Calculated properties

Task: estimate the r2SCAN+rVV10 result for Sn3IrS8 [C2/m].
Answer: unscreened plasma energy of free electrons 1.63 eV, least unscreened plasma energy over polarisations 1.13 eV, lowest plasmon 19.95 eV, sunlight absorbed by an opaque piece 71 %, daylight through a 10 nm film 64 % and width of hyperbolic range 0.00 eV

Task: estimate the r2SCAN meta-GGA result for Ca2Pt2Sn [C2/c].
Answer: unscreened plasma energy of free electrons 3.53 eV, least unscreened plasma energy over polarisations 2.61 eV, lowest plasmon 11.57 eV, plasmonic quality −ε1/ε2 at 633 nm 0.00, sunlight absorbed by an opaque piece 47 % and daylight through a 10 nm film 31 %

Task: estimate the r2SCAN meta-GGA result for Au2PbBi [Amm2].
Answer: unscreened plasma energy of free electrons 7.21 eV, least unscreened plasma energy over polarisations 6.41 eV, lowest plasmon 10.46 eV, plasmonic quality −ε1/ε2 at 633 nm 0.85, sunlight absorbed by an opaque piece 26 % and daylight through a 10 nm film 21 %

Task: estimate the r2SCAN meta-GGA result for La2Pd4Zn3Ga [P-4m2].
Answer: unscreened plasma energy of free electrons 4.18 eV, least unscreened plasma energy over polarisations 3.10 eV, lowest plasmon 11.33 eV, plasmonic quality −ε1/ε2 at 633 nm 0.45, sunlight absorbed by an opaque piece 34 % and daylight through a 10 nm film 33 %